We ran r2SCAN meta-GGA on Zn6Ir (Fm-3m, no. 225) and found that its dNN(Ir–Zn) is 2.64 Å.